Calculated properties

At the BEEF-vdW on rev-vdW-DF2 geometries level, an ordered monolayer of the sulfonic acid C6H6O3S (R-SO3H → RSO3* + H*, R = phenyl, H* on a surface anion) on bare monoclinic ZrO2(-111) (2.25 molecules per nm², 1 per cell) (remark: this kind of calculation missed its lab check; such changes were mostly too negative) shows a coating-induced work function change Δφ from the vacuum level shift under flat-band conditions of -0.06 eV.
According to optB88-vdW on rev-vdW-DF2 geometries, an ordered monolayer of the sulfonic acid C10H5F17O3S (R-SO3H → RSO3* + ½ H2, R = 1H,1H,2H,2H-perfluorodecyl) on (110) face of bare tantalum (packing density 3.26 molecules/nm², 1 per supercell) (remark: this kind of calculation missed its lab check; such changes were mostly too negative; noisy by about 0.05 eV) has a work function shift relative to the uncoated surface of -1.32 eV.